{"compound": "Ca3SiSe5", "space_group": "No. 132", "method": "r²SCAN", "enthalpy of formation [eV/atom]": -1.56}
{"compound": "CaMn2F6", "space_group": "No. 164", "method": "r2SCAN+U", "largest site-resolved magnetic moment [Bohr magnetons]": 4.36, "μ_0M [T]": 0.00, "E(lowest non-FM order) − E(FM) [meV per magnetic atom]": -4.8}
{"compound": "Sr4ZnFeN4", "space_group": "No. 12", "method": "r²SCAN", "net magnetization [μB/atom]": 0.00}
{"compound": "TiNb3B8", "space_group": "P6/mmm", "method": "r²SCAN", "K_0 [GPa]": 289}
{"compound": "MgBe7S8", "space_group": "No. 5", "method": "HSE", "calculated bandgap [eV]": 4.13}
{"compound": "CoCu2GeAs3", "space_group": "No. 14", "method": "r2SCAN+rVV10", "enthalpy of formation [eV/atom]": -0.08}
{"compound": "Fe9Ge", "space_group": "No. 5", "method": "r²SCAN", "net magnetization [μB/atom]": 2.44}
{"compound": "KFeSe2", "space_group": "C2/c", "method": "r2SCAN+rVV10", "enthalpy of formation [eV/atom]": -0.86}